Simulation summary

transition-state theory on optB88-vdW//r²SCAN+rVV10 predicts that TiBr4 adsorbed on a full inhibitor layer of aniline (bound by aniline → C6H6N* + ½ H2; 1.9 per nm²) on Ru (0001), bare (surface cell area 1.57 nm²) (remark: not checked against measurements; with estimated vibrations) has a Arrhenius activation energy of molecular desorption (400 °C) of 1.34 eV, a log10 of the rate constant of molecular desorption in s⁻¹ (250 °C) of 4.5, a log10 of the rate constant of molecular desorption in s⁻¹ (400 °C) of 7.4 and a log10 of the rate constant of molecular desorption in s⁻¹ (550 °C) of 9.3.
optB88-vdW//r²SCAN+rVV10 predicts that the reaction Hf(NMe2)4 → HfC8H24N4(H)* (in which the surface's O-H bond parts, with what it took from the surface in brackets; Hf(NMe2)4 = tetrakis(dimethylamido)hafnium) at a full inhibitor layer of FC6H4NH2 (bound by FC6H4NH2 + OH* → C6H5NF* + H2O; 3.3 per nm²) on a-HfO2 with an OH site density of 6.7 sites/nm² (surface cell area 1.19 nm²) (remark: not checked against measurements; one patch of a glass that a learned potential made) has a transition-state energy (relative to the separated reactants) of -0.66 eV, an activation barrier (from the adsorbed state) of 0.47 eV and a reaction energy (from the separated reactants to the adsorbed products) of -1.18 eV.
transition-state theory on rev-vdW-DF2//r²SCAN+rVV10 gives the reaction Ru(tmm)(CO)3 → Ru(tmm)(CO)2* + CO* (Ru(tmm)(CO)3 = tricarbonyl(trimethylenemethane)ruthenium) on Cu (100), bare (supercell area 1.01 nm², p_gas = 10 Pa) (remark: this method missed its lab check on sticking probabilities; a higher saddle may lie on the way) a log10 of the reverse rate constant in s⁻¹ (250 °C) of 3.0.
transition-state theory on HSE06-D3(BJ)//r²SCAN+rVV10 gives the reaction O-H* + MoO2Cl2 → O-MoO2Cl* + HCl at a full inhibitor layer of octylphosphonic acid (bound by OctPO3H2 + OH* → PC8H18O3* + H2O; 4.1 per nm²), less one molecule per cell, on a-SiO2 with an OH site density of 4.1 sites/nm² (supercell area 1.45 nm², p_gas = 10 Pa) (remark: not checked against measurements; from a constrained structure, not a true saddle; one patch of a glass that a learned potential made; the reference layer relaxed to a lower form; the separated products may be too high; the slab has a lower form; the top may be a constrained point on the way into the layer; with estimated vibrations) a log10 of the net rate per site in s⁻¹, ignoring competing reactions (250 °C) of 1.2, a log10 of the net rate per site in s⁻¹, ignoring competing reactions (400 °C) of 0.7 and a log10 of the net rate per site in s⁻¹, ignoring competing reactions (550 °C) of 0.5.
transition-state theory on rev-vdW-DF2//r²SCAN+rVV10 predicts that the reaction SiH3(NiPr2) → SiH2(NiPr2)* + H* (SiH3(NiPr2) = (diisopropylamino)silane) at a full inhibitor layer of butanethiol (bound by BuSH → C4H9S* + ½ H2; 6.1 per nm²) on W (110), bare (supercell area 1.48 nm², p_gas = 10 Pa) (remark: not checked against measurements; from a constrained structure, not a true saddle; with estimated vibrations) has a Arrhenius activation energy of the reaction from the adsorbed state (250 °C) of 5.97 eV, a log10 of the rate constant of the reaction from the adsorbed state in s⁻¹ (250 °C) of -45.6 and a log10 of the reaction probability per collision (250 °C) of -61.0.
transition-state theory on r²SCAN+rVV10 gives the reaction [C4H9S]* + ZnEt2 → Et* + [C4H9S]ZnEt (ZnEt2 = diethylzinc) at a full inhibitor layer of butanethiol (bound by BuSH → C4H9S* + ½ H2; 5.6 per nm²) on bare TiN(100) (1.78 nm² cell, gas at 10 Pa) (remark: not checked against measurements; from a constrained structure, not a true saddle; in the adsorbed product the ligand only bridges to the surface; its electronic state is in doubt; other bonds change too; the products lie above the transition state; the reference layer relaxed to a lower form; the top may be a constrained point on the way into the layer; with estimated vibrations) a log10 of the net rate per site in s⁻¹, ignoring competing reactions (150 °C) of -19.7, a log10 of the net rate per site in s⁻¹, ignoring competing reactions (250 °C) of -15.0 and a log10 of the net rate per site in s⁻¹, ignoring competing reactions (350 °C) of -11.9.
rev-vdW-DF2//r²SCAN+rVV10 gives HfCl4 adsorbed on bare TaN(100) (cubic, distorted) (surface cell area 1.54 nm²) (remark: not checked against measurements; its electronic state is in doubt; the ideal slab's distortion is peculiar to this cell) a molecular adsorption energy (negative if bound) of -3.62 eV.